* tetragonal Ba3TiO5 (I4/mcm), (110)-plane biaxial strain: +1%, cell clamped out of plane: PBE electron effective mass m* 1.47 mₑ
* rhombohedral GeC (germanium carbide) (R-3m), pressure: 6 GPa: HSE06 computed E_g^dir 0.956 eV
* monoclinic SnSiO4 (P21), under +1.8% shear between [100] and [010]: MACE-MPA-0 (machine-learned potential) E_strained − E_unstrained 0.332 meV per atom, σ_shear 0.374 GPa
* triclinic Hf2Sn2SeS7 (P1), (001) plane strained biaxially by +1.5%: PBEsol (remark: doubtful: the gap is so narrow that the bands may be inverted) hole effective mass m_h* harmonically averaged over directions 0.718 mₑ